Simulation summary

Within PBEsol, Pb2TiSnO6 (#107) (under biaxial strain of +1.6% in the (001) plane) is found to have a cell volume per atom of 13.2 Å³ per atom.